Calculated properties

formula	space group	system	theory	remark	result
silver orthoborate	#155	-2.4% axial strain in the [0001] direction	GGA-PBEsol	doubtful: the average over energy may be far from the value at the Fermi level itself, and can even change the other way	density of states within about 0.2 eV of the Fermi level 0.230 states/eV per atom
Hf2ZrGeO8	P2/m	-	GGA-PBEsol	without LO-TO splitting	highest zone-center phonon 790 cm-1
TiZr	Pmmn	-	GGA-PBE	doubtful: it includes the strain energy of another functional's geometry	formation energy 0.09 eV/atom
KCuH₃	#221	-	LDA	doubtful	density of states within about 0.2 eV of the Fermi level 0.129 states/eV per atom
Cs2NaYCl6	Fm-3m	-	GLLB-SC	-	theoretical band gap 8.72 eV
Al₆Sb₅As	#6	+3% axial strain in the [100] direction	GGA-PBEsol	-	longest distance from Al to its first shell of neighbours 2.742 Å; mean transverse strain -0.759 %
Ru₂Cu₅Al₅	#146	-2% isotropic strain within the (0001) plane	GGA-PBE	-	density of states within about 0.4 eV of the Fermi level 0.430 states/eV per atom; energy relative to the unstrained cell 9.174 meV/atom; mean in-plane stress, positive in tension -5.586 GPa
Li₆HgO₄	#137	-	HSE06	-	theoretical smallest direct gap 3.286 eV
In₃Ag₅O₄	#8	pressurized to 10 GPa	GGA-PBEsol	-	density 8.250 g/cm³; mean distance to the nearest neighbour 2.055 Å; shortest distance from Ag to its first shell of neighbours 1.997 Å; longest distance from Ag to its first shell of neighbours 2.151 Å; change in volume -14.14 %
Au₂ZnSiH₈	#156	-	r2SCAN+D3(BJ)	doubtful	density of states within about 0.4 eV of the Fermi level 0.131 states/eV per atom
CaSrNb2O6	P4/mmm	-	r²SCAN	doubtful	density of states within about 0.2 eV of the Fermi level 0.248 states/eV per atom
Nb₃Co₃SnGeSi₂	#6	+2% [100] uniaxial strain, lateral dimensions fixed	rev-vdW-DF2	doubtful: the cells may differ in a second way, such as a distortion that only some of them made, so their differences needn't come from the stated change	density of states within about 0.2 eV of the Fermi level 0.905 states/eV per atom
LaAgOTe	P3m1	-	r2SCAN+D3(BJ)-ATM	-	volume 25.7 Å³/atom
InAl	#166	-	GGA-PBE	-	volume 22.3 Å³/atom
KLaTi₂O₆	#225	-	r²SCAN	-	theoretical smallest direct gap 2.188 eV
Nb₂CGe	#194	at the lattice parameters of Nb₂CSn	GGA-PBEsol	without LO-TO splitting	highest zone-center phonon 604 cm-1